crystal; space group; system; method; remark; result
C6H2Br2N2O; P2_12_12_1; at 4 GPa; rVV10; without LO-TO splitting; highest optical phonon frequency at Γ 3162 1/cm
V2CoGa; Immm; +2.25% shear strain between [001] and [010]; GGA-PBEsol; -; "density of states N(E) averaged over approximately EF ± 0.2 eV 0.888 states/eV per atom; mean Fermi velocity ⟨vF⟩ 2.521 10⁵ m/s; strain energy 1.659 meV atom⁻¹; shear stress σs 1.932 GPa"
MgPb3S4; R-3m; -; r2SCAN meta-GGA; -; hole conductivity effective mass (directional harmonic mean) 0.213 m₀
Fe6Al2O; Fm-3m; -; r2SCAN meta-GGA; doubtful; ΔEf -0.2 eV atom⁻¹